Compound & Space group & Functional & Remark & Result & measured \\
\hline
Pb$_{2}$NiUS$_{5}$ & Cmc2$_{1}$, orthorhombic & hybrid DFT (HSE06) & - & theoretical minimum vertical gap between the valence and conduction bands 1.40 eV & - \\
Sr2CaBiN & P4/mmm & hybrid DFT (HSE06) & - & theoretical minimum vertical gap between the valence and conduction bands 0.64 eV; theoretical SOC-corrected band gap 0.21 eV; theoretical min. direct gap (incl. SOC) 0.21 eV & - \\
Cs$_{2}$CdBr$_{3}$Cl & Immm, orthorhombic & hybrid DFT (HSE06) & - & theoretical minimum vertical gap between the valence and conduction bands 4.11 eV; theoretical SOC-corrected band gap 3.70 eV & - \\
HfTeSe & P2$_{1}$/m, monoclinic & hybrid DFT (HSE06) & - & theoretical minimum vertical gap between the valence and conduction bands 0.57 eV; theoretical SOC-corrected band gap 0.10 eV; theoretical min. direct gap (incl. SOC) 0.37 eV & - \\
AuSbF$_{6}$ & Fm-3m, cubic & hybrid DFT (HSE06) & - & theoretical minimum vertical gap between the valence and conduction bands 2.07 eV; theoretical SOC-corrected band gap 1.70 eV; theoretical min. direct gap (incl. SOC) 1.70 eV & - \\
CsAl$_{3}$(Se$_{2}$O$_{5}$)$_{3}$(SeO$_{3}$)$_{2}$ & P-62c, hexagonal & hybrid DFT (HSE06) & - & theoretical minimum vertical gap between the valence and conduction bands 4.98 eV; theoretical SOC-corrected band gap 4.97 eV & - \\
YAgSn$_{2}$S$_{4}$ & P2/m, monoclinic & hybrid DFT (HSE06) & - & theoretical minimum vertical gap between the valence and conduction bands 1.34 eV; theoretical SOC-corrected band gap 1.10 eV; theoretical min. direct gap (incl. SOC) 1.31 eV & - \\
CsKEu$_{2}$Sb$_{2}$ & P4mm, tetragonal & hybrid DFT (HSE06) & - & theoretical minimum vertical gap between the valence and conduction bands 1.29 eV & - \\
CsSmMgTe3 & Cmcm & hybrid DFT (HSE06) & 4f levels left out & theoretical minimum vertical gap between the valence and conduction bands 2.43 eV; theoretical SOC-corrected band gap 2.06 eV; theoretical min. direct gap (incl. SOC) 2.18 eV & - \\
RbCeCl$_{5}$ & C2/c, monoclinic & hybrid DFT (HSE06) & - & theoretical minimum vertical gap between the valence and conduction bands 2.96 eV; theoretical SOC-corrected band gap 2.79 eV; theoretical min. direct gap (incl. SOC) 2.81 eV & - \\
MgTe & P6$_{3}$/m, hexagonal & r²SCAN+rVV10 & - & theoretical minimum vertical gap between the valence and conduction bands 3.22 eV; theoretical SOC-corrected band gap 3.03 eV & MgTe (phase not stated): band gap 3.5 eV (approximate value); MgTe (zincblende, F-43m): band gap 3.4 eV (direct, low temperature) \\
RbMnGeBr$_{5}$ & C2/c, monoclinic & hybrid DFT (HSE06) & - & theoretical minimum vertical gap between the valence and conduction bands 3.33 eV & - \\